r2SCAN run on Si dangling bond (backed by one Ge, one O and one Si) with added H near the interface of SiO2 on Si0.5Ge0.5(001) strained to Si, 0.7 Å into the Si0.5Ge0.5 from interface 2 (remark: one site in one model; a lower structure may be missing; the same calculation in HSE06 missed its lab check) finished: binding energy of H relative to an interstitial H 8.4 Å into the Si0.5Ge0.5, EF at the VBM of Si0.5Ge0.5 (positive = bound) = 2.50 eV, Eb (positive = bound) vs. H_i at 8.4 Å depth in Si0.5Ge0.5, EF = (EV + EC)/2 of Si0.5Ge0.5 = 2.38 eV, energy to release H into an interstitial site 8.4 Å into Si0.5Ge0.5, Fermi level at the Si0.5Ge0.5 conduction-band minimum = 2.17 eV